Calculated properties

With N12, we obtain for a (11-20)-oriented AlInSbAs surface (P3m1) (17.3 Å film) (remark: doubtful: it includes the strain energy of another functional's geometry) a surface formation energy of 0.43 J/m².